Calculated properties

α-cristobalite SiO₂(101) surface with 4.9 single silanol groups/nm², reaction Ga-O-H* + LaCp3 → Ga-O-La(C5H5)2* + CpH (next cycle's ligand exchange; following O-H* + GaMe3 → O-GaMe2* + CH4 and then O-GaMe2* + H2O → O-GaMe(OH)* + CH4 and then O-GaMe(OH)* + H2O → O-Ga(OH)2* + CH4; the grafted Ga is bonded to one O and one OH of the surface), 1.63 nm² cell by transition-state theory on HSE06-D3(BJ)//r2SCAN+rVV10 (remark: r2SCAN+rVV10 missed its lab check on barriers; the products lie above the transition state; the reference surface relaxed to a lower form; the starting fragment isn't quite the equation's) => log10 k for the surface reaction of the adsorbed reactant (k in s⁻¹, 100 °C) 6.3, log10 k for the surface reaction of the adsorbed reactant (k in s⁻¹, 200 °C) 7.6, log10 k for the surface reaction of the adsorbed reactant (k in s⁻¹, 300 °C) 8.5, log10 k for the surface reaction of the adsorbed reactant (k in s⁻¹, 400 °C) 9.1
tetragonal tantalum trialuminide (TaAl₃) [I4/mmm, #139], D022 structure, in shear on (110) along [1-11], other stresses relaxed by r2SCAN meta-GGA (remark: past the first instability in r2SCAN) => strain energy at 21% shear strain 186.9 meV per atom, strain energy at 24.5% shear strain 236.2 meV per atom
Ga dangling bond back-bonded to three N atoms near the interface of SiO₂ on the polar faces of Al₀.₂₅Ga₀.₇₅N, 0.6 Å into the Al0.25Ga0.75N from interface 1, the metal face, (0001), of Al0.25Ga0.75N against SiO2, total charge 0, reaction: among the atoms of Ga-H + H2O, a step that breaks Ga-H and O-H and forms Ga-O and H-H by HSE06 hybrid DFT (remark: one path at one site in one model; a more direct path may be much lower; not checked against measurements) => transition-state energy relative to the isolated neutral passivated site and gas-phase H₂O -0.96 eV
solid Al(C5H7O3)3 (C5H7O3 has SMILES COC(=O)C=C(C)[O-]), molecular crystal, space group P-1, 2 formula units per primitive cell by r2SCAN-D4//rev-vdW-DF2 (remark: the same calculation in rev-vdW-DF2 missed its lab check on differences between like compounds; melting and decomposition are ignored; this method overstates metal-organics' vapor pressures, on average over tenfold) => common logarithm of the equilibrium vapor pressure in Pa at 25 °C -2.2, common logarithm of the equilibrium vapor pressure in Pa at 75 °C 1.0, common logarithm of the equilibrium vapor pressure in Pa at 125 °C 3.4, common logarithm of the equilibrium vapor pressure in Pa at 175 °C 5.2
GaN [P63mc], interstitial Li at the perfect basal screw dislocation, Burgers vector 1/3⟨11-20⟩, line along ⟨11-20⟩, core structure: shuffle set, in the middle of a six-membered ring, one defect per 12.7 Å of line by r2SCAN meta-GGA (remark: this method missed its lab check in Si) => dislocation binding energy of the defect with charge +1, positive if attractive 0.19 eV
bond-breaking step Al(CH₃)Cl₂* → AlCl₂* + CH₃* on η2-CuAl(001) (b < c < a) terminated in Al/Cu by RPBE//rev-vdW-DF2 (remark: this method puts whole depositions too far uphill) => reaction energy with each species adsorbed separately 0.43 eV
bare anatase TiO2(101), surface Ti atom (bonded to 5 O, and to Cl of the adsorbate; 0.8 Å below the adsorbate-free surface's top heavy atom; one of 2 alike) beside intact adsorbed SiHCl3, coverage 0.86 per nm² by PBEsol ΔSCF on r2SCAN+rVV10 geometries (remark: its lab check passed, but had no case like this; at best metastable, as a reacted form is lower; less sure for a transition metal in a compound) => Ti 2p3/2 chemical shift referenced to the substrate's own Ti 2p3/2 line -0.11 eV
gaseous Mo(iPr)F5, name: pentafluoro(isopropyl)molybdenum by binary-encounter-Bethe (BEB) theory on G0W0 levels//ωB97X-D3(BJ) (remark: not checked against measurements) => Maxwellian EII rate coefficient at kT_e = 2 eV 1.2e-16 m³/s, Maxwellian EII rate coefficient at kT_e = 3 eV 1.5e-15 m³/s, Maxwellian EII rate coefficient at kT_e = 5 eV 1.4e-14 m³/s, Maxwellian EII rate coefficient at kT_e = 10 eV 9.3e-14 m³/s
the reaction CH2CCH2* → CH2CCH* + H* on Mo/Si-terminated tetragonal MoSi2(110) by optB88-vdW//rev-vdW-DF2 (remark: not checked against measurements) => reaction energy with each species adsorbed separately 0.12 eV
reaction Hf(CH3O)(MeCp)(CH3)* → Hf(MeCp)(CH3)* + CH3O* on Si-terminated HfSi(210) (axes b < c < a) by rev-vdW-DF2 (remark: this method puts whole depositions too far uphill) => reaction energy with each species adsorbed separately 0.60 eV
monoclinic gallium oxide, Pd dopant on a Ga site (Pd_Ga), charge -1, spin 1, on the Ga site with 6 O at a mean 2.00 Å, about Cs symmetry, nucleus: Pd with 6 O at 2.12 to 2.24 Å, part of the defect and with the most spin by HSE06 hybrid DFT => net unpaired spin inside the atomic Voronoi polyhedron 1.433 electrons, site-projected net spin of s character (PAW sphere) -0.001 electrons, atomic p spin population ρ_p (PAW sphere) -0.003 electrons, atomic d spin population ρ_d (PAW sphere) 1.429 electrons
interstitial O near the interface of amorphous Al2O3 on β-Ga2O3(-201), 0.7 Å into the β-Ga2O3 from interface 1, bonded to 3 Ga at charge +1, bonded to 3 Ga at charge -2 by TASK (remark: one site in one model; a metastable level in HSE06; not converged with the cell's size; its depth differs with its charge; the same calculation in HSE06 missed its lab check) => (-1/-2) trap energy level above the β-Ga₂O₃ valence band (E_T − E_V) 2.04 eV
cubic rhodium aluminide (RhAl) [Pm3̄m, #221], Ta dopant on an Al site (Ta_Al), rich limits set by the pure elements or spontaneous vacancies, ignoring other compounds by r2SCAN meta-GGA (remark: not checked against measurements; may not be converged with the cell's size) => dissolution energy of Ta from bulk Ta (Rh-rich) -0.17 eV, dissolution energy of Ta from bulk Ta (Al-rich) 1.61 eV
H/Ru(0001) (1 ML, fcc hollow), N atom (in C16H40N4Ta, which has no bond to the surface; bonded to 2 C and Ta; one of 2 alike) of reacted Ta(NtBu)(NEt2)3 (turned into C16H40N4Ta (with H from the slab, with no bond to the surface)), coverage 0.63 per nm² by PBEsol ΔSCF on r2SCAN+rVV10 geometries (remark: its lab check passed, but had no case like this; other products may be lower; the hole is probably overscreened in this small cell; a charge-transfer final state, so the main line may lie higher) => N 1s BE (vs. E_F, one-point calibration to experiment) 398.88 eV
orthorhombic titanium disilicide (TiSi₂) [Cmcm, #63], Mgᵢ migration, axes a < c < b by r2SCAN meta-GGA => μ(Mg) at the transition state 0 μ_B, saddle-point relaxation volume 29.0 Å^3, minimum Mg-Si distance at the transition state 2.32 Å, minimum Mg-Ti distance at the transition state 2.56 Å
interfacial Ag at coincident Ru(0001)/3C-SiC(111) (Si-terminated), one solute atom per 0.76 nm², matched at 4:3 surface cells, rotated by 30°, SiC strained by 1.4% and 1.4% by DFT (PBEsol) (remark: the same calculation in r2SCAN missed its lab check; an idealized interface, with no sites tried inside the SiC) => free-surface minus interface segregation energy per solute atom (Rice-Wang, negative = embrittling), with the solute on the Ru fracture surface -0.67 eV
reaction Ru(acac)2* → Ru(CH3C(O)CHC(CH2)O)(acac)* + H* on Al/Ru-terminated RuAl(110), acac: acetylacetonate by rev-vdW-DF2 => d_TS(C-H), breaking bond 1.44 Å, absolute value of the transition-state imaginary frequency, frozen slab 773 cm-1, total net Bader charge of the adsorbed species in the TS geometry -1.32 e, ΔZPE‡ (forward) -0.15 eV
amorphous multicomponent oxide with In, Ga and Zn cations in a mole ratio of 3:2:1, O atom (neighbours Ga at 1.92 Å (which has 3 O), In at 2.13 Å (6 O), In at 2.16 Å (5 O); 3.0 Å from the defect) at an O vacancy (charge 0; the missing O was bonded to 3 In and 1 Ga; nearest metals Ga at 1.4 Å, In at 1.8 Å, In at 2.3 Å, In at 2.9 Å and Ga at 3.7 Å), 1 eV broadening, energy scale calibrated to ZnO's measured peak by r2SCAN with half a core hole (remark: such values missed their lab check; a learned potential made the glass; the structure isn't a minimum in HSE06) => onset energy of the oxygen K-edge NEXAFS spectrum at the 0.25 Mb level 531.32 eV, center of gravity of the O K-edge absorption from 528 to 548 eV 538.45 eV, O K-edge XAS peak position (1st of 3 peaks) 533.5 eV, photon energy of O K-edge absorption peak 2 of 3 536.1 eV, O K-edge absorption peak energy (3rd of 3 peaks) 538.3 eV
H/Ge(001)-(2×1), H-covered everywhere but the reaction site, reaction Ge2H6(g) → GeH3* + GeH3* (dissociative adsorption; GeH3 goes to the Ge atom and GeH3 to the P atom) at the two atoms of one dimer (bare Ge and bare P), 2.56 nm² cell by RPBE//r2SCAN+rVV10 (remark: not checked against measurements) => E_ads before reaction (negative = bound) 0.25 eV, energy of reaction, from isolated reactants to product 0.07 eV
hexagonal La2O3 [P-3m1], Co on La's site, net spin 6 μB at charge +2 and 5 μB at charge +1 by HISS (remark: the same atoms are lower as another defect; the spin is unsure; a lower electronic state was found; such values missed their lab check) => vertical PL energy, conduction band electron captured by the defect at q = +2 3.47 eV, vertical photoionization energy for electron emission from charge state +1 5.87 eV
Si DB (O_3 back-bonds) with added F, SiO₂/Si(110) interface model 2, 3.5 Å into the amorphous SiO2 from interface 1 by HSE06 hybrid DFT (remark: one site in one model) => net magnetic moment (spin only) in charge state 0 0.00 μ_B, shortest bond distance from the F atom, to a neighbouring Si, charge state 0 1.567 Å, IAO charge on the fluorine atom (q = 0) -0.54 e
reaction Ti(N(CH3)2)4(g) + 1/2 Si2H6(g) → TiSi(s) + 4 CH3NCH2(g) + 7/2 H2(g) by ωB97M(2) with measured sublimation enthalpies and rev-vdW-DF2's formation energy of the solid (remark: the same calculation in ωB97M-V missed its lab check) => reaction enthalpy ΔH at T = 298 K 3.94 eV
amorphous multicomponent oxide with In, Ga and Zn cations in a mole ratio of 3:1:1, O atom (neighbours Zn at 2.05 Å (which has 4 O), Zn at 2.08 Å (4 O), In at 2.10 Å (5 O), In at 2.16 Å (4 O); 2.46 Å from the defect) at an O vacancy (charge +2; the missing O was bonded to 3 In and 1 Zn; nearest metals In at 2.5 Å, In at 2.6 Å, Zn at 2.7 Å, In at 2.9 Å and In at 3.4 Å), 1 eV broadening, energy scale calibrated to ZnO's measured peak by r2SCAN with a full core hole (remark: such values missed their lab check; a learned potential made the glass) => onset energy of the oxygen K-edge NEXAFS spectrum at the 0.25 Mb level 531.74 eV, center of gravity of the O K-edge absorption from 528 to 548 eV 538.52 eV, O K-edge XAS peak position (1st of 3 peaks) 533.8 eV, photon energy of O K-edge absorption peak 2 of 3 538.3 eV, O K-edge absorption peak energy (3rd of 3 peaks) 545.9 eV
amorphous SiO₂/rutile SnO₂(101) interface, Si atom (bonded to 5 O at 1.61 to 1.96 Å; 1.3 Å into the amorphous SiO2 from the interface) in a stack by HSE06 ΔSCF (remark: atoms' shifts narrowly missed their lab check; one small model of the interface; the frozen core made Si's shifts 12% too large in test molecules) => ΔBE(Si 2p) vs. the amorphous SiO₂ interior mean 0.19 eV